DFT-r2SCAN run on (103) LaMn2P2 surface (I4/mmm) finished: E_vac − E_F = 3.03 eV